Simulation summary

| Compound | Space group | Method | Remark | Electron effective mass [m_e] |
|---|---|---|---|---|
| ordered Al$_{0.8}$Ga$_{0.2}$N | Immm | optB88-vdW | - | 0.54 |
| AlGa$_2$PAs$_2$ | I-4m2 | SG4 | - | 0.08 |
| RbZnP (rubidium zinc phosphide) | P-6m2 | r2SCAN meta-GGA | - | 0.18 |
| SrPb2Se3 | P-3m1 | SCAN+rVV10 | - | 0.20 |
| SnGe3S8 | C2/m | r2SCAN+D3(BJ)-ATM+SOC | doubtful | 0.43 |
| Na$_2$TlInBr$_4$ (sodium thallium indium bromide) | P2/m | r2SCAN meta-GGA | doubtful | 0.57 |
| AgCuSc$_2$S$_4$ (silver copper scandium sulfide) | I-42m | r2SCAN+D3(BJ) | - | 1.45 |
| LuTaO4 | C2/m | r2SCAN+D3(BJ)-ATM | - | 1.04 |
| Cs$_2$Na$_3$LiAsP | Pm | WC | - | 0.12 |
| LiScNiSi (lithium scandium nickel silicide) | F-43m | TASK | - | 0.79 |
| Na$_3$AuI$_2$ (sodium gold iodide) | I4/mmm | HSE06 hybrid DFT | - | 0.59 |
| YAgS$_2$ (yttrium silver sulfide) | C2 | DFT (PBEsol) | - | 0.45 |
| Li$_2$MgZnH$_6$ (lithium magnesium zinc hydride) | R3 | HSE06 hybrid DFT | - | 0.40 |
| Na$_2$CdSnTe$_4$ (sodium cadmium tin telluride) | I-4 | TASK | doubtful | 1.63 |
| ScZnAlO$_4$ (scandium zinc aluminum oxide) | R3m | rVV10 | - | 0.39 |
| Cu$_4$TiTe$_4$ (copper titanium telluride) | I-42m | AM05 | - | 1.01 |